Simulation summary

Experiment gives FeAsTe (P21/c) a density of 7.98 g/cm³ (arsenopyrite type, 298 K, X-ray density). Calculations on arsenopyrite-type FeAsTe with r2SCAN yield a cell parameter a of 6.199 Å, a lattice parameter b of 6.099 Å, a cell length c of 6.224 Å, a crystal density of 7.993 g/cm^3, a mean distance to the closest neighbouring atom of 2.401 Å and a conventional unit cell angle β of 114.2 deg.

Calculations on the point defect N(O) (site 1 of 8) in ordered Mg0.75Zn0.25O (R3m, #160) (N doping level: 12.5%) with r2SCAN yield a cell parameter a of 2.957 Å, a cell length c of 59.87 Å, an avg. dopant–NN distance (6 neighbors) of 2.129 Å and a relative change in volume per atom of -0.078 %.

Calculations on the point defect Nb(Mo) in Sr2MoAlO6 (Fm-3m, #225) (on 1 of 4 sublattice sites) with r2SCAN yield a cell parameter a of 7.751 Å, an avg. dopant–NN distance (6 neighbors) of 1.982 Å and a relative change in volume per atom of 0.620 %.

With r2SCAN, we obtain for the point defect Sr(V) in B2 VRu (on 1 of 16 sublattice sites) a cell parameter a of 3.025 Å, an avg. dopant–NN distance (8 neighbors) of 2.826 Å and a relative change in volume per atom of 3.910 %.

With HSE06, we obtain for the point defect Te(S) (site 3 of 3) in wurtz-stannite Cu2HgSiS4 (on 1 of 16 sublattice sites) a cell parameter a of 7.707 Å, a lattice parameter b of 6.570 Å, a cell length c of 6.333 Å, an avg. dopant–NN distance (4 neighbors) of 2.585 Å and a relative change in volume per atom of 2.554 %.

Calculations on TiMnCoSn (F-43m) with HSE06 yield a cell parameter a of 6.000 Å, a crystal density of 8.623 g/cm^3, a mean distance to the closest neighbouring atom of 2.598 Å and an average bond length from Sn to its 8 closest atoms of 2.598 Å.

With HSE06, we obtain for the point defect Na(Li) (site 1 of 2) in Li2ZnSnSe4 (Pc, #7) (on 1 of 8 sublattice sites) a cell parameter a of 6.772 Å, a lattice parameter b of 7.103 Å, a cell length c of 10.87 Å, an avg. dopant–NN distance (4 neighbors) of 2.799 Å and a relative change in volume per atom of 2.241 %.

Calculations on half-Heusler HfRhAs (F-43m) with r2SCAN yield a cell parameter a of 6.044 Å.

With r2SCAN+rVV10, we obtain for TiSnPt2S8 (P2/m, #10) a cell parameter a of 6.198 Å, a lattice parameter b of 3.542 Å and a cell length c of 10.93 Å.

Calculations on PbSnRu2O6 (R3, #146) with r2SCAN yield a cell parameter a of 5.482 Å and a cell length c of 14.15 Å.

With r2SCAN, we obtain for the point defect In(Sn) in zeta-Cu10Sn3 (P63/m, #176) (on 1 of 6 sublattice sites) a cell parameter a of 7.258 Å, a cell length c of 7.892 Å, an avg. dopant–NN distance (13 neighbors) of 2.766 Å and a relative change in volume per atom of -0.189 %.

Measurements on CaO (Fm-3m) find a = 4.811 Å (fcc, 298 K) and a density of 3.32 g/cm³ (lime, cubic). With r2SCAN, we obtain for rock-salt calcia (Fm-3m, #225) a cell parameter a of 4.795 Å, a crystal density of 3.379 g/cm^3, a mean distance to the closest neighbouring atom of 2.397 Å and an average bond length from Ca to its 6 closest atoms of 2.397 Å.

With r2SCAN, we obtain for the point defect Al(Sn) in ordered Sn0.5Si0.5C (R3m, #160) (on 1 of 7 sublattice sites) a cell parameter a of 3.283 Å, a cell length c of 17.18 Å, an avg. dopant–NN distance (3 neighbors) of 1.965 Å and a relative change in volume per atom of -2.191 %.

With r2SCAN, we obtain for the point defect Si(Ge) (5-fold site) in LaRuGe3 (I4mm, #107) (on 1 of 15 sublattice sites) a cell parameter a of 4.429 Å, a cell length c of 10.11 Å, a d_avg (doped site to nearest atom) of 2.299 Å and a relative change in volume per atom of -0.596 %.

With r2SCAN, we obtain for the point defect Zr(Ti) in HfTiInN (P-3m1, #164) (on 1 of 8 sublattice sites) a cell parameter a of 3.176 Å, a cell length c of 14.45 Å, an avg. dopant–NN distance (3 neighbors) of 2.231 Å and a relative change in volume per atom of 1.284 %.

Calculations on Zn substituting for Ga (6-fold site) in Ca2Ga2O5 (Ima2) (1 in 8) with r2SCAN yield a cell parameter a of 14.67 Å, a lattice parameter b of 5.609 Å, a cell length c of 5.306 Å, an avg. dopant–NN distance (6 neighbors) of 2.057 Å and a relative change in volume per atom of 0.470 %.

Calculations on the point defect Ga(B) in Ni3Zn2B (C2/m, #12) (on 1 of 6 sublattice sites) with r2SCAN yield a cell parameter a of 16.92 Å, a lattice parameter b of 2.635 Å, a cell length c of 6.165 Å, an avg. dopant–NN distance (7 neighbors) of 2.282 Å and a relative change in volume per atom of 2.855 %.

Calculations on BaNi4O8 (R-3m, #166) with r2SCAN yield a cell parameter a of 5.669 Å and a cell length c of 19.03 Å.

Calculations on P2S5 (phosphorus(V) sulfide) (C2/c, #15) with r2SCAN+D3(BJ) yield a cell parameter a of 12.12 Å, a lattice parameter b of 6.321 Å and a cell length c of 9.347 Å.

With r2SCAN, we obtain for the point defect I(Te) in AgBiTe2 (silver bismuth ditelluride) (R-3m, #166) (on 1 of 14 sublattice sites) a cell parameter a of 4.413 Å, a cell length c of 21.26 Å, an avg. dopant–NN distance (6 neighbors) of 3.243 Å and a relative change in volume per atom of 0.877 %.

With r2SCAN, we obtain for the point defect Ga(Al) in MgY2Al (P4/mmm, #123) (on 1 of 8 sublattice sites) a cell parameter a of 5.196 Å, a cell length c of 3.719 Å, an avg. dopant–NN distance (8 neighbors) of 3.170 Å and a relative change in volume per atom of -0.280 %.

Measurements on SnTe (Fm-3m) find a density of 6.5 g/cm³. Calculations on SnTe (Fmmm) with r2SCAN+rVV10 yield a cell parameter a of 6.328 Å, a lattice parameter b of 6.324 Å, a cell length c of 13.03 Å, a crystal density of 6.278 g/cm^3, a mean distance to the closest neighbouring atom of 2.945 Å and an average bond length from Sn to its 6 closest atoms of 3.172 Å.

Calculations on ordered FrCl0.25Br0.75 (Pm-3m, #221) with HSE06 yield a cell parameter a of 7.431 Å.

With r2SCAN, we obtain for K2YSbTe4 (P2/m, #10) a cell parameter a of 7.829 Å, a lattice parameter b of 4.490 Å and a cell length c of 8.561 Å.

With HSE06, we obtain for Mg6ZrO8 (Fm-3m, #225) a cell parameter a of 8.573 Å.

With r2SCAN, we obtain for Ca2MgPt4Ge3 (C222, #21) a cell parameter a of 5.794 Å, a lattice parameter b of 6.138 Å and a cell length c of 10.64 Å.

Calculations on YAuBi2 (P4/nmm, #129) with PBEsol yield a cell parameter a of 4.622 Å, a cell length c of 9.446 Å, a crystal density of 11.58 g/cm^3, a mean distance to the closest neighbouring atom of 3.094 Å and a minimum distance between any two atoms of 2.977 Å.

Calculations on Fe substituting for Nb in La2NbO5 (I4/m) (1 in 4) with HSE06 yield a cell parameter a of 8.917 Å, a cell length c of 6.088 Å, an avg. dopant–NN distance (4 neighbors) of 1.801 Å and a relative change in volume per atom of -2.483 %.

Calculations on CoAu3Ni3 (Imm2, #44) with PBEsol yield a cell parameter a of 2.724 Å, a lattice parameter b of 3.383 Å, a cell length c of 20.28 Å, a crystal density of 14.68 g/cm^3, a mean distance to the closest neighbouring atom of 2.516 Å and an average bond length from Au to its 12 closest atoms of 2.758 Å.

Calculations on the point defect Ge(Se) in rock-salt tin(II) selenide (Fm-3m, #225) (on 1 of 16 sublattice sites) with PBEsol yield a cell parameter a of 5.915 Å, an avg. dopant–NN distance (6 neighbors) of 2.850 Å and a relative change in volume per atom of -1.486 %.

With r2SCAN, we obtain for La5CS4 (I4/m, #87) a cell parameter a of 9.213 Å, a cell length c of 5.852 Å, a crystal density of 5.582 g/cm^3, a mean distance to the closest neighbouring atom of 2.802 Å and a minimum distance between any two atoms of 2.690 Å.

Calculations on the point defect P(Se) (site 2 of 2) in Cd3SSe2 (P31m, #157) (on 1 of 12 sublattice sites) with r2SCAN yield a cell parameter a of 7.390 Å, a cell length c of 6.984 Å, an avg. dopant–NN distance (4 neighbors) of 2.511 Å and a relative change in volume per atom of -0.718 %.